Simulation summary

formula & space group & system & functional & remark & result \\
\hline
amorphous oxide with a metal composition of In:Ga:Zn = 2:1:1 & - & O atom (of a hydroxyl; neighbours Ga at 2.12 Å (which has 5 O), In at 2.15 Å (5 O), In at 2.27 Å (6 O); H at 0.975 Å; 0.97 Å from the defect) at interstitial H (charge -1; as a hydroxyl; nearest metals In at 2.4 Å, Ga at 2.5 Å, In at 2.8 Å, In at 2.8 Å and In at 3.2 Å) & r2SCAN ΔSCF & a learned potential made the glass; it may ionize in a larger cell; metals trap two of the electrons, and in HSE06 such forms are almost never as stable as charge +1; includes a lasting rearrangement of the glass; without the cell's charged background, about 0.2 eV higher per unit of positive charge & core-level O 1s binding-energy shift (relative to its element's mean in the defect-free film) 1.49 eV \\
WN & Pm-3m & V migration by the interstitial mechanism & optB86b-vdW on r2SCAN geometries & not checked against measurements; a lower path may be missing & migration barrier (in all three dimensions) 6.55 eV; solution energy at the highest saddle (against bulk V) 4.89 eV \\
hafnium carbide (HfC) & Fm-3m, #225 & vacancy-assisted tin migration, substitutional on the C site, paired with V_C & r²SCAN & this method missed its lab check & activation energy of diffusion at a fixed vacancy concentration 3.48 eV \\
bare NiO(100) & - & ligand transfer O* + Hacac → O-H* + acac*, which hands acac to a top Ni atom (originally bonded to 5 O), 1.38 nm² cell & r2SCAN+rVV10 & - & length of the new O-Ni bond in the product 2.12 Å; length of the new H-O bond in the product 1.00 Å \\
Ru substituting for W at the coincidence interface of tetragonal WSi2(110) with Ta-terminated WC-type TaN(0001) & - & area per solute 0.71 nm², supercell with 4:9 surface cells, rotation angle 0.2°, in-plane strains in TaN of 3.1% and 2.3% & r²SCAN & not checked against measurements; an idealized interface, with no sites tried inside the TaN & segregation energy from a substitutional site in bulk WSi2 (negative if bound) (most stable site) -1.65 eV \\
amorphous oxide with a metal composition of In:Ga:Zn = 3:2:1 & - & O atom (bonded to 2 Ga and 1 Zn; 3.28 Å from the defect) at an O vacancy holding one H (charge -1; as H on metal; the missing O was bonded to 1 In, 2 Ga and 1 Zn; nearest metals Ga at 1.8 Å, In at 1.9 Å, Ga at 2.3 Å, Zn at 2.3 Å and Ga at 3.5 Å) & HSE06 on r2SCAN geometries & such values missed their lab check; a learned potential made the glass; metals trap two of the electrons, and in HSE06 such forms are almost never as stable as charge +1 & quadrupole coupling C_Q of ¹⁷O 3.69 MHz \\
C* on Mo(110) with 6.2 pre-adsorbed Br* per nm² & - & supercell area of 1.12 nm² & rev-vdW-DF2 & - & shortest bond from adsorbate C to surface Mo 1.99 Å \\
gallium arsenide (GaAs) & - & gold-for-gallium substitution (AuGa), charge 0, spin 1, about C3v symmetry, nucleus: As with 3 Ga at 2.42 to 2.43 Å and 1 Au at 2.47 Å, 2.47 Å from the atom with the most spin & PBEsol on HSE06 geometries & the ground state is unsure; sensitive to the k-mesh; rough, as it's sensitive to the k-mesh & quadrupole coupling eQVzz/h of ⁷⁵As -46.4 MHz \\
AlH3(N(CH3)3) adsorbed on Al-terminated RuAl(100) precovered with 1.9 chd per nm² & - & 1.61 nm² cell, chd: 1,3-cyclohexadiene & rev-vdW-DF2 & - & net Bader charge on the adsorbate -0.54 e; work function change on adsorption -0.59 eV; highest harmonic wavenumber of the adsorbate 3051 cm-1 \\
iridium (Ir) & Fm-3m, #225 & self-supporting film (orientation (110), thickness 3.95 nm), 29-atomic-layer-thick film & r²SCAN & a lower magnetic state may have been missed & density of states at the Fermi level 0.963 states/(eV atom) \\
clean Ag(111) & - & ordered monolayer of the alkyne C14H26 (R-C≡CH → RCC* + ½ H2, R = dodecyl), 1-molecule cell, 4.63 molecules/nm² & optB88-vdW on rev-vdW-DF2 geometries & this kind of calculation missed its lab check; such changes were mostly too negative; noisy by about 0.05 eV & change in work function on coating -1.59 eV \\
amorphous indium zinc oxide with an atomic In:Zn ratio of 5:1 & - & O atom (bonded to 4 In at 2.06 to 2.45 Å), undefected host, quenched structure no. 3 & r2SCAN with semicore states & such values missed their lab check; a learned potential made the glass & quadrupole coupling C_Q of ¹⁷O 2.30 MHz \\